Simulation summary

Crystal	Space group	System	Method	Volume [Å³ per atom]
Cu3In	No. 139	-	hybrid DFT (HSE06)	14.3
PtRhCo8	No. 11	superlattice with 2/2 periodicity	DFT-PBEsol	11.3
La2Y2GePTe2	No. 65	superlattice with 3/3 periodicity	DFT (r2SCAN)	29.4
Ta2NiRh	No. 25	superlattice with 1/1 periodicity	hybrid DFT (HSE06)	15.0
BaNiS3	No. 194	-	DFT-PBEsol	20.5
SrNiS3	P63/mmc	-	hybrid DFT (HSE06)	20.4
HfCo4Zn	No. 216	-	DFT-PBEsol	12.2
MgAlB4	P6/mmm	2 + 2 superlattice	CHGNet 0.3.0 (machine-learned potential)	9.0
CsRbBr2Cl4	R-3m	2 + 2 superlattice	DFT (r2SCAN)	32.1
HfRhPdAg	No. 47	-	PET-OMAD-S (machine-learned potential)	15.7
Ba2NiPtRu2Ge4	No. 115	superlattice with 1/1 periodicity	DFT (r2SCAN)	21.3
Cd2OTe	No. 122	-	DFT (r2SCAN)	24.0
Co3Ni3Pt2	No. 47	superlattice with 1/1 periodicity	MACE-MPA-0 (machine-learned potential)	12.3
Pb2SeS	No. 166	superlattice with 2/2 periodicity	DFT (r2SCAN)	28.0
Mg2STe	No. 122	-	hybrid DFT (HSE06)	27.6
Hf2Ni8AgHg	No. 31	superlattice with 2/2 periodicity	PET-OMat-S (machine-learned potential)	13.3